Compound, Symmetry, Theory, Remark, Computed excess of the least direct gap over the band gap by DD-RSH-CAM [eV]
Te₁₇Se₁₂, "P1, No. 1", DD-RSH-CAM with spin-orbit coupling, -, 0.05
MgHgSi₂N₄, "I-4, No. 82", DD-RSH-CAM with spin-orbit coupling, -, 1.09
2H-silicon carbide, "P6₃mc, No. 186", DD-RSH-CAM, -, 1.85
Y₃BiO₆, "R-3, No. 148", DD-RSH-CAM with spin-orbit coupling, -, 0.00
arsenic pentoxide, "C2/c, No. 15", DD-RSH-CAM with spin-orbit coupling, -, 0.01
chalcopyrite copper gallium diselenide, -, DD-RSH-CAM with spin-orbit coupling, -, 0.00
gahnite (zinc aluminate), -, DD-RSH-CAM with spin-orbit coupling, -, 0.00
Ba2CaO2I2, I4/mmm, DD-RSH-CAM with spin-orbit coupling, -, 0.26
orthorhombic beryllium silicon nitride, "Pna2₁, No. 33", DD-RSH-CAM, -, 0.17
InAl₄N₅, "I-4, No. 82", DD-RSH-CAM with spin-orbit coupling, -, 0.00
Dy₂ScAlO₆, "P2₁/c, No. 14", DD-RSH-CAM, 4f levels left out, 0.14
ZnTe2, P-421m, DD-RSH-CAM with spin-orbit coupling, -, 0.51
triclinic tungsten trioxide, "P-1, No. 2", DD-RSH-CAM with spin-orbit coupling, -, 0.00
LuSn2NbO6, R3, DD-RSH-CAM with spin-orbit coupling, -, 0.68
Li₂MgC₃, "P-4n2, No. 118", DD-RSH-CAM, -, 0.80
AlAs₂O₆, "P6₃, No. 173", DD-RSH-CAM with spin-orbit coupling, -, 0.04
K2Dy2Cu4Sc2S9, C2/m, DD-RSH-CAM, 4f levels left out, 0.25
GeSeS, "Pc, No. 7", DD-RSH-CAM with spin-orbit coupling, -, 0.37
KDySiO₄, "Pnma, No. 62", DD-RSH-CAM, 4f levels left out, 0.07
Zr₂Ru₃OsSi₂, "Pn-3m, No. 224", DD-RSH-CAM with spin-orbit coupling, -, 0.00
MgGa₂Te₄, "I-4, No. 82", DD-RSH-CAM with spin-orbit coupling, -, 0.16
selenium dioxide, "P4₂/mbc, No. 135", DD-RSH-CAM with spin-orbit coupling, -, 0.32
gallium(III) sulfide, "Imm2, No. 44", DD-RSH-CAM with spin-orbit coupling, -, 0.13
Zn₅O₄F₂, "Cm, No. 8", DD-RSH-CAM with spin-orbit coupling, -, 0.00